Calculated properties

1. film of orthorhombic Cu₃Sn(100) on tetragonal CuGaTe₂(110): r²SCAN+rVV10 with HSE06 band edges (remark: this method failed a lab check: a barrier's change between two metals on one substrate) φBn 0.66 eV, φBp 0.54 eV
2. rutile IrO₂(100)/cubic Cu₃VS₄(110): r²SCAN+rVV10 (remark: this method failed a lab check: work of separation) work of separation per unit area 1.36 J/m2
3. Fddd InOF(101) on Pm-3m RbMnF3(110): r²SCAN+rVV10 with HSE06 band edges valence band offset Ev(InOF) − Ev(RbMnF₃) -1.67 eV, conduction band offset Ec(InOF) − Ec(RbMnF₃) -4.01 eV
4. Ag(111) on MgSiN2(010) (β-NaFeO2 structure): r²SCAN+rVV10 equilibrium interface separation deq 2.13 Å
5. interface of Si with SiGe (21.875% Ge) on Si₀.₇₅Ge₀.₂₅(001): HSE06 + SOC conduction band offset Ec(Si₀.₇₈₁₂₅Ge₀.₂₁₈₇₅) − Ec(Si) 0.180 eV, valence band offset Ev(Si) − Ev(Si₀.₇₈₁₂₅Ge₀.₂₁₈₇₅) -0.118 eV, calculated Eg(Si) 0.961 eV, calculated Eg(Si₀.₇₈₁₂₅Ge₀.₂₁₈₇₅) 1.023 eV
6. interface of HgMgSe (68.75% Hg) with CdSSe (62.5% Se) on CdS₀.₂₅Se₀.₇₅(001): HSE06 + SOC conduction band offset Ec(CdS₀.₃₇₅Se₀.₆₂₅) − Ec(Hg₀.₆₈₇₅Mg₀.₃₁₂₅Se) 0.537 eV, valence band offset Ev(Hg₀.₆₈₇₅Mg₀.₃₁₂₅Se) − Ev(CdS₀.₃₇₅Se₀.₆₂₅) 0.332 eV, calculated Eg(Hg₀.₆₈₇₅Mg₀.₃₁₂₅Se) 0.709 eV, calculated Eg(CdS₀.₃₇₅Se₀.₆₂₅) 1.578 eV
7. H-terminated diamond(110) contacted by YZn: r²SCAN with HSE06 band edges (remark: this method failed its lab check) φBn 4.59 eV, φBp 0.70 eV
8. Bi(0001)/MgF₂(101) stack: r²SCAN+rVV10 with HSE06 band edges φBn 2.80 eV
9. CsCl-type ThTe(100)/TiO₂(112) (I4₁/amd): r²SCAN+rVV10 shortest interatomic distance across the interface 2.22 Å, interfacial dipole -1.33 eV
10. cubic GaP(110)/tetragonal AlInP₂(112) [zincblende (110)], fit 2: r²SCAN+rVV10 work of separation per unit interface area 1.99 J/m2, shortest interatomic distance across the interface 2.37 Å, interfacial dipole 0.18 eV
11. ZnO(0001) contacted by CoSn₂: r²SCAN γ_int 0.80 J/m2
12. orthorhombic ScAlN₂(010) [wurtzite (10-10)]/rhombohedral Al₂O₃(011̄2): r²SCAN+rVV10 work of separation per unit area 2.22 J/m2, shortest interatomic distance across the interface 2.05 Å, interfacial dipole -1.68 eV